DFT results

formula  space group  system  method  remark  result
Ga4AlAsN6  R3  -  PBEsol  -  static relative permittivity 20
GeTiO3  P4mm  on the lattice of GeZrO3  LAK  -  50th-percentile optical transition energy 6.388 eV
CeAu6Si2  P4/mmm  -  PBEsol  -  near-E_F spin polarization 59.01 %; largest atomic spin magnetic moment 0.624 μ_B
Sc2LiAgTe4  Ima2  -  r²SCAN  -  hole conductivity effective mass (directional harmonic mean) 0.465 m0
Sr₆SnSiNF  #216  -  r²SCAN  -  average volume per atom 27 Å³/atom
CsKRhF6  P3m1  +4.5% shear strain between [0001] and [1-100]  PET-OMat-S (machine-learned potential)  doubtful: it relaxed to a cell whose proportions differ from the given one's by over 8%  total energy per atom referenced to zero strain 0.770 meV per atom; τ_shear 0.274 GPa
W2SSe3  P3m1  -  GFN1-xTB (tight binding)  -  average volume per atom 18 Å³/atom
Mg₄Sc₆HfZr intermetallic  #139  +2% biaxial strain in (001), no Poisson relaxation  r²SCAN  -  mean nearest-neighbor separation 3.204 angstrom; shortest bond length from Mg to its first coordination sphere 3.221 angstrom; maximum first-shell Mg–neighbour separation r_max 3.326 angstrom
C4H5N3O2  P1  +3% uniaxial strain along [100]  HSE06+D3  doubtful  effective mass of electrons 2.62 m0
L12 AgCu₃  -  at the lattice parameters of PdCu₃  HSE06  -  bulk modulus 150 GPa
Nb2CuAl3  R-3m  -  HSE06  -  ΔH_f -0.5 eV atom⁻¹
211 MAX phase Ti₂AlC  -  -3% [11̄00] uniaxial strain  MS-PBEl  -  average DOS within approximately ±0.2 eV of the Fermi level 0.360 states/eV per atom; total energy per atom referenced to zero strain 12.19 meV per atom; axial stress under uniaxial loading (tensile positive) -9.310 GPa
niobium vanadium carbide NbV₂C  #63  -  PBEsol  doubtful: two programs disagree under PBEsol  optical reflectance for 589 nm light 51.57 %; imaginary refractive index (589 nm) 2.864
NbIrPb intermetallic  #216  -  PET-OMat-S (machine-learned potential)  -  isotropic shear modulus μ (Hill approximation) 55.89 GPa; polycrystalline Young's modulus (Hill) 150.1 GPa; elastic constant C11 235.5 GPa; elastic constant C12 121.0 GPa; elastic constant C44 55.01 GPa; VRH Poisson's ratio 0.343
iron manganese germanide Fe₆MnGe  #123  -  PET-OMat-S (machine-learned potential)  -  elastic constant C44 118.1 GPa; VRH Poisson's ratio 0.322; aggregate compressional wave velocity V_P 5.564 km/s; transverse wave speed c_T in a polycrystalline solid 2.851 km/s; Debye temperature Θ_D from the average sound velocity 421.2 K
Sc₂Rh₄TlAl intermetallic  #123  -  HSEsol  -  elastic constant C33 286.5 GPa; elastic constant C44 105.7 GPa; VRH Poisson's ratio 0.280; aggregate compressional wave velocity V_P 5.600 km/s; transverse wave speed c_T in a polycrystalline solid 3.094 km/s; Debye temperature Θ_D from the average sound velocity 413.5 K
calcium scandium copper sulfide CaScCuS₃  #63  -  HSE06  -  theoretical E_gap 1.9 eV
Fe₅Co₂Pt₂Ni intermetallic  #99  -  PBEsol+DMFT  -  largest screened d-shell local moment in the paramagnetic phase 2.549 μ_B; largest instantaneous d-shell magnetic moment 2.790 μ_B
scandium aluminum gallium nitride Sc₃Al₂Ga₂N₇  #160  -  PBEsol  -  ΔH_f -1.3 eV atom⁻¹
Ru₄PtNi intermetallic  #156  -  PBEsol  -  average volume per atom 13 Å³/atom
hafnium niobium selenide Hf₃NbSe₈  #187  -  r2SCAN+D3(BJ)  -  ρ_calc 7.257 g cm⁻³; mean nearest-neighbor separation 2.659 angstrom; unit-cell edge length a 3.603 angstrom; unit-cell edge length c 25.65 angstrom; mean distance d_avg of the 6 nearest atoms from the Hf site 2.668 angstrom
magnesium cobalt nickel boride MgCoNi₂B  #123  -  SCAN  doubtful: the average over energy may be far from the value at the Fermi level itself, and can even change the other way  average DOS within approximately ±0.2 eV of the Fermi level 0.375 states/eV per atom
ReWS3Se  P3m1  -  LAK  -  average DOS within approximately ±0.4 eV of the Fermi level 0.227 states/eV per atom; near-E_F spin polarization 84.50 %; largest atomic spin magnetic moment 1.122 μ_B
InZrN2  Fd-3m  -  WC  -  average DOS within approximately ±0.4 eV of the Fermi level 0.376 states/eV per atom